First-principles data

crystal & case & method & remark & thermodynamic charge transition level ε(+2/+1) referenced to the GaAs valence band maximum [eV] \\
\hline
an As dangling bond (backed by two Ga) with O in place of the As near the interface of Al2O3 on As-terminated GaAs(001) & 0.7 Å into the GaAs from interface 1, the upper As-terminated (001) face of GaAs against Al2O3 & TASK & one site in one model; one charge is only metastable; the defect moves or rebonds away from this site; the carrier is trapped on other atoms nearby; its depth differs with its charge; the same calculation in HSE06 missed its lab check & -1.81 \\
O vacancy near the HfO2/Ga-terminated GaAs(001) interface & 3.5 Å into the amorphous HfO2 from interface 2, the lower cation-terminated (001) face of GaAs against HfO2, at a site bonded to 2 Hf & TASK & one site in one model; one charge is only metastable; includes a wider rearrangement of the stack; the defect moves or rebonds away from this site; a lower structure may be missing; the same calculation in HSE06 missed its lab check & 2.72 \\